Simulation summary

Formula  Symmetry  System  Functional  Remark  Result
TaMoNiAl (110)  F-43m, cubic  8.7 Å film  vdW-DF3-opt2  -  computed energy gap 0.0 eV
Ba2CdTe3  Pnma, orthorhombic  neutral Te monovacancy (VTe) (site 3 of 3), 48-atom cell  DSH  -  computed largest energy gap near the Fermi level 2.144 eV; computed HOMO-LUMO energy gap ΔEHL 2.144 eV
Ba2Ir3O9  I23, cubic  Sb-on-Ir substitution (SbIr), 1 in 6  DFT-r2SCAN  doubtful  substitution energy -2.5 eV
Mg3Ag12Al  P4/mmm, tetragonal  neutral Mg monovacancy (VMg) (site 2 of 2), 32-atom cell, from the pure elements  DFT-r2SCAN  -  E_form 1.3 eV
infinite-layer SrCuO2  -  Bi-on-Cu substitution (BiCu), 1 in 8  DFT-r2SCAN  -  substitution energy 0.5 eV
Ag2GeTe3 (100)  Imm2, orthorhombic  8.9 Å film  MS0  -  ionization potential (IP) 5.0 eV
ordered Hf0.5Zr1.5N  P-3m1, trigonal  neutral Zr-on-Hf antisite defect (ZrHf), 36-atom cell, from the pure elements  DFT-r2SCAN  -  E_form 0.0 eV
HgSe  Pmn21  (110) surface, 7.8 Å film  PET-OMat-S (machine-learned potential)  doubtful: the cells may differ in a second way, such as a distortion that only some of them made, so their differences needn't come from the stated change  specific surface energy 0.0 J m-2
Zr5Pb3P  P63/mcm, hexagonal  neutral Pb monovacancy (VPb), 36-atom cell  DFT-PBEsol  -  electronic DOS in a window of about ±0.4 eV centered on the Fermi energy 0.640 states/eV per atom
Zr5Se2S2  C2/m, monoclinic  -  DFT-r2SCAN  -  density 5.880 g cm⁻³; average distance from each atom to its closest neighbor 2.685 angstrom; lattice constant a 14.56 angstrom; b 3.614 angstrom; unit-cell parameter c 9.966 angstrom; interaxial angle β in the conventional cell 133.1 °
ordered CsTiTe1.5Se0.5  P1, triclinic  -  DFT-HSE06  -  polycrystalline transverse sound velocity 1.146 km s⁻¹; Debye temperature from elastic wave velocities 109.6 K
V4InC2Sb (11-20)  P-6m2, hexagonal  6.1 Å film  r2SCAN+SOC  doubtful: it includes the strain energy of another functional's geometry  specific surface energy 2.0 J m-2
Sr2Ag2NiO2Se2  I4/mmm  (100) surface, 7.9 Å film  DFT-HSE06  doubtful  electron affinity (EA) 3.0 eV
Ti6ZnGa  Pm-3, cubic  Al-on-Ga substitution (AlGa), 1 in 4  r2SCAN+SOC  -  electronic DOS in a window of about ±0.4 eV centered on the Fermi energy 1.089 states/eV per atom
rhombohedral Sb  R-3m, rhombohedral  substitutional Fe atom (FeSb), 1 in 32  DFT-PBEsol  -  substitution energy 1.7 eV
MnPd6In  P4/mmm, tetragonal  -  DFT-HSE06  -  electronic DOS in a window of about ±0.4 eV centered on the Fermi energy 0.509 states/eV per atom; spin polarisation near the Fermi level -30.52 %; maximum site-projected spin moment 4.442 μ_B
Pt3Ni5  Cmmm, orthorhombic  -  DFT-r2SCAN  -  electronic DOS in a window of about ±0.4 eV centered on the Fermi energy 1.119 states/eV per atom; spin polarisation near the Fermi level -63.39 %; maximum site-projected spin moment 0.853 μ_B
Ni2AgSn  Ama2, orthorhombic  -  PET-OMat-S (machine-learned potential)  -  GH 32.03 GPa; VRH-averaged elastic modulus E 88.68 GPa; VRH Poisson's ratio 0.384; polycrystalline longitudinal elastic wave velocity vl 4.220 km s⁻¹; polycrystalline transverse sound velocity 1.830 km s⁻¹; Debye temperature from elastic wave velocities 249.9 K
MoPd6Zn  P4/mmm, tetragonal  -  DFT-HSE06  -  electronic DOS in a window of about ±0.4 eV centered on the Fermi energy 0.300 states/eV per atom
TiZrCN  R3m, rhombohedral  neutral Ti monovacancy (VTi), 28-atom cell  PBEsol+DMFT  -  maximum long-time d-shell magnetic moment in the paramagnetic phase 0.083 μ_B; max. instantaneous d moment 1.454 μ_B
ilmenite-type CaSnO3  -  -  RPA@r2SCAN  -  E_f -2.5 eV/atom
CdZn3S3Se  Pmm2  neutral S vacancy (site 2 of 3), 32-atom cell  DFT-r2SCAN  -  computed largest energy gap near the Fermi level 2.080 eV; computed HOMO-LUMO energy gap ΔEHL 2.080 eV
rock-salt InTe  -  As-on-In substitution (AsIn), 12.5% As  MN12-SX  -  electronic DOS in a window of about ±0.4 eV centered on the Fermi energy 0.387 states/eV per atom
Sc3Ru2Co  Cmmm, orthorhombic  -  DFT-r2SCAN  -  lattice constant a 4.473 angstrom; b 13.41 angstrom; unit-cell parameter c 3.170 angstrom; density 6.913 g cm⁻³; average distance from each atom to its closest neighbor 2.725 angstrom; smallest interatomic separation 2.721 angstrom
LaPd2Ga (11-20)  R-3m, rhombohedral  8.8 Å film  rev-vdW-DF2  doubtful: it includes the strain energy of another functional's geometry  specific surface energy 1.3 J m-2
SrAgCu (11-20)  P-6m2, hexagonal  6.7 Å film  DFT (LDA)  -  computed energy gap 0.0 eV
La2Zn5Al3  C222, orthorhombic  Ge-on-Al substitution (GeAl) (5-fold site), 1 in 9  MS1  -  electronic DOS in a window of about ±0.4 eV centered on the Fermi energy 0.392 states/eV per atom
EuPtGe3  I4mm, tetragonal  -  DFT-HSE06  -  computed energy gap 0.0 eV
Y2SiS  I41/amd, tetragonal  -  DFT-r2SCAN  -  compression modulus 78 GPa
Al4N3P  Pm, monoclinic  neutral N monovacancy (VN) (site 2 of 3), 32-atom cell  r2SCAN+D3(BJ)-ATM  -  net spin magnetic moment per cell 1 μ_B; maximum site-projected spin moment 0.078 μ_B
AlB6P5As2  Cm, monoclinic  neutral As monovacancy (VAs) (next to 1 B), 42-atom cell  r2SCAN-L  doubtful: the average over energy may be far from the value at the Fermi level itself, and can even change the other way  electronic DOS in a window of about ±0.4 eV centered on the Fermi energy 0.073 states/eV per atom
Ti4C2SbP  P-6m2, hexagonal  Pb-on-Sb substitution (PbSb), 1 in 4  DFT-r2SCAN  -  substitution energy 0.3 eV